Ge3Si in Pmc21, (010) surface, 13.7 Å film, hydrogen-capped
functional: HSE06 hybrid DFT
conduction band minimum below the vacuum level: 3.30 eV